First-principles data

Q: What does r2SCAN give for orthorhombic O2 Sn1 in Pbcn (remark: no self-trapped carrier was found)?
A: The self-trapping energy EST for electrons is 0.00 eV and the self-trapping energy of a metal- or metalloid-centered electron polaron is 0.00 eV.

Task: estimate the r2SCAN+rVV10 result for AgHg2GaS4 in I-42m.
Answer: formation energy per atom -0.41 eV atom⁻¹

Q: What does r2SCAN give for rhombohedral Lu2 Mg1 Ni9 in R3m?
A: The formation energy per atom is -0.34 eV atom⁻¹.

Task: estimate the r2SCAN+rVV10 result for RuIn31P32 in Cmm2.
Answer: formation energy per atom -0.32 eV atom⁻¹

Experimentally, VN (Fm-3m) has a work function of 2.75 eV (thermionic emission).
Task: estimate the PBEsol result for WC-type VN (11-21).
Answer: vacuum work function 3.37 eV

Task: estimate the derived from a search for surface states (r2SCAN) result for cubic Rh1 S1 Sb1 in P213.
Answer: semilocal Eg(surface)/Eg(bulk) 43 %

Task: estimate the r2SCAN result for orthorhombic O4 Sn1 Ti1 in Pmn21.
Answer: magnetic moment per atom 0.00 μ_B/atom

Task: estimate the r2SCAN+rVV10 result for orthorhombic Nb1 Pt3 (001) in Pmmn.
Answer: surface formation energy 2.33 J/m^2

Task: estimate the r2SCAN+D4 result for Er2AsCl2 in P-3m1.
Answer: shear modulus 19 GPa and E-modulus 48 GPa

Task: estimate the r2SCAN+rVV10 result for trigonal Ge1 Sc1 Te3 in P-31m.
Answer: volume per atom 31.1 Å3/atom

Q: What does r2SCAN+U give for triclinic Ca16 O48 Sn1 V15 in P-1 (remark: the magnetic order is undecided)?
A: The largest local moment is 0.84 μ_B, the saturation magnetisation μ_0M_s is 0.20 T and the energy gain of the FM state over the most stable alternative spin configuration is 0.0 meV per magnetic atom.

Task: estimate the r2SCAN+rVV10 result for monoclinic As1 Ga3 Te3 in Cm.
Answer: mass per unit volume 5.59 g/cc, energy relative to competing phases 22 meV per atom and cohesive energy 3.19 eV atom⁻¹

Task: estimate the RPBE result for the (210) surface of NbMnP in Pnma.
Answer: N adsorption energy (RPBE) -1.09 eV

Q: What does RPA, on RPBE's structures give for W (110) (sites: 1)?
A: The H adsorption energy (RPA) is -0.80 eV, the OH adsorption energy E_ads calculated within the random-phase approximation (RPA) is -1.11 eV and the adsorption energy difference (H minus OH) in the random phase approximation is 0.31 eV.

Task: estimate the r2SCAN result for cubic Be1 O27 Zn26 (110) in F-43m.
Answer: VBM depth below vacuum 6.07 eV

Q: What does r2SCAN+rVV10 give for tetragonal Ir1 La1 Sc1 (111) in P4/nmm?
A: The surface formation energy is 1.32 J/m^2.

Task: estimate the derived from a search for surface states (r2SCAN) result for orthorhombic Ca1 O5 Ti2 in Pmmn (remark: may differ on a face or cut of like energy).
Answer: semilocal Eg(surface)/Eg(bulk) 89 %

Task: estimate the r2SCAN result for orthorhombic Nb1 Ta1 W1 (111) in Fmm2.
Answer: surface formation energy 3.02 J/m^2

Task: estimate the HSE06 result for rhombohedral Ba15 O48 Sn1 Ti12 Zr4 in R3m.
Answer: volume per atom 13.4 Å3/atom

Q: What does an independent-particle absorption spectrum (r2SCAN, shifted to HSE06's gap) give for orthorhombic Bi1 Mg2 O6 V1 in Cmcm (gap: HSE06, wavelength: 589, thickness: 500)?
A: The calculated offset of the absorption edge above Eg is 0.01 eV, the refractive index at 589 nm is 2.05 and the birefringence at 589 nm is 0.062.

Task: estimate the r2SCAN+rVV10 result for trigonal In2 Mg2 S5 in P3m1.
Answer: K0 54 GPa

Task: estimate the G0W0 from r2SCAN result for Na2MoO4 in Fd-3m (gap: G0W0).
Answer: calculated smallest direct gap from G₀W₀, neglecting the electron–hole interaction 7.51 eV

Q: What does r2SCAN give for Sc2AlC MAX phase (spin-paired calculation)?
A: The mass per unit volume is 3.04 g/cc, the cohesive energy is 5.34 eV atom⁻¹ and the DOS at EF is 0.432 per eV per atom.

Task: estimate the r2SCAN result for monoclinic Si16 Ti15 W1 in Cm.
Answer: mass per unit volume 4.79 g/cc, energy relative to competing phases 18 meV per atom, cohesive energy 5.53 eV atom⁻¹ and DOS at EF 0.36 per eV per atom